At the r²SCAN level, a neutral missing Al atom in AlBN2 [P-4m2] (32-atom simulation cell) shows an average displacement of first-nearest-neighbor atoms away from the defect site of 0.181 Å and a maximum host-atom displacement of 0.206 Å.

At the TM level, a neutral missing K atom in I3K2Na [Immm] (supercell size: 30 atoms, reference: pure elements) (remark: doubtful: it includes the strain energy of another functional's geometry) shows a defect formation energy of 4.3 eV.

At the DD-r²SCANH level, a neutral missing H atom (next to 1 S) in Cs2H2SSe [P1] (36-atom simulation cell) (remark: doubtful) shows a calculated largest gap near E_F of 3.491 eV.

At the CAM-B3LYP level, a neutral Cd-on-Te antisite (next to 4 Cd) in Cd3ZnS2Te2 [P3m1] (32-atom cell) (remark: doubtful) shows a calculated largest gap near E_F of 2.364 eV.

At the r²SCAN level, a substitutional P impurity at the Se site (site 1 of 2) in MoNb2Se2Te4 [P3m1] (1 out of 8) (remark: doubtful: the cells may differ in a second way, such as a distortion that only some of them made, so their differences needn't come from the stated change) shows an electronic density of states near the Fermi level (within about 0.4 eV) of 0.600 states/eV per atom.

At the HSE level, B substituting for Zn in BeZnS2 [I-42d] (1 in 8) shows a calculated largest gap near E_F of 3.301 eV, a calculated energy gap between occupied and unoccupied states of 0.000 eV and a largest atomic spin magnetic moment of 0.206 μ_B.

At the GGA-PBEsol level, the AuLa2Pt2 (1 0 0) surface [P4/mbm] (11.5 Å thick film) shows a work function φ of 3.2 eV.

According to r²SCAN-L, a neutral missing Pt atom in PdPt2 [I4/mmm] (27-atom simulation cell) has an electronic density of states near the Fermi level (within about 0.4 eV) of 1.508 states/eV per atom.

At the r²SCAN+D3(BJ)-ATM level, a substitutional In impurity at the Zn site in La2O6VZn [R-3] (1 out of 4) shows a calculated largest gap near E_F of 1.432 eV and a calculated energy gap between occupied and unoccupied states of 0.000 eV.

At the HSE level, the CaCl3Rb (11-20) surface [R3c] (15.1 Å thick film) shows a calculated direct gap E_g,dir of 6.164 eV.

According to LDA, the hexagonal B2Mg (10-11) surface (10.6 Å thick film) has an electronic density of states near the Fermi level (within about 0.2 eV) of 0.261 states/eV per atom.

At the r²SCAN+rVV10 level, BaNiSi [Cmce] shows an electronic density of states near the Fermi level (within about 0.4 eV) of 0.642 states/eV per atom.

At the PET-OMat-S (machine-learned potential) level, a neutral Mo-on-Al antisite (next to 8 Al and 4 Mo) in Mo4NiCuAl10 [Pmmm] (32-atom cell, from the pure elements) shows a defect formation energy of 1.4 eV.

According to PET-MAD-S 1.6 (machine-learned potential), the AgAs2LiRa (1 0 0) surface [I-4m2] (6.9 Å thick film) has a surface energy σ of 0.7 J/m^2.

According to r²SCAN, BaYAgSSe2 [Cmcm] has a formation energy per atom of -1.9 eV per atom.

At the LDA level, a neutral missing Al atom (12-fold site) in Al5PdY [P4/mmm] (supercell size: 28 atoms, reference: pure elements) (remark: doubtful: it includes the strain energy of another functional's geometry) shows a defect formation energy of 1.6 eV.

At the HSE level, AgAsCu2S4 [Fmm2] shows a calculated E_g of 1.3 eV.

According to GGA-PBEsol, neutral interstitial Mg in D019 Mg3Y [P6_3/mmc] (24-atom simulation cell) has an electronic density of states near the Fermi level (within about 0.4 eV) of 0.661 states/eV per atom.

At the rev-vdW-DF2 level, a neutral S-on-Sn antisite defect (site 1 of 4) in ordered SnS1.75Te0.25 [Pm] (24-atom simulation cell) shows an electronic density of states near the Fermi level (within about 0.4 eV) of 0.135 states/eV per atom.

At the N12 level, Pd substituting for Au in NiAu2 [I4/mmm] (1 in 18) (remark: doubtful: it includes the strain energy of another functional's geometry) shows a substitution energy of 0.0 eV.

At the PBEsol+DMFT level, the Rh2O3(II)-type Fe2O3 (1 0 0) surface [Pbcn] (6.9 Å thick film) shows a largest lasting magnetic moment of any d shell in the paramagnetic regime of 4.747 μ_B and a maximum equal-time d-shell moment of 4.770 μ_B.

According to PBEsol+DMFT, Ti3Rh6Fe2Co [C2/m] has a largest lasting magnetic moment of any d shell in the paramagnetic regime of 2.007 μ_B and a maximum equal-time d-shell moment of 2.458 μ_B.

At the LDA level, the Ru3Ta2 (1 1 0) surface [I4/mmm] (4.5 Å thick film) (remark: doubtful) shows an electronic density of states near the Fermi level (within about 0.2 eV) of 0.856 states/eV per atom.

According to GGA-PBEsol, a substitutional Al impurity at the Ga site (next to 3 P and 1 Sb) in Ga4In2P3Sb3 [P3m1] (x_Al = 6.25%) has a calculated energy gap between occupied and unoccupied states of 0.000 eV.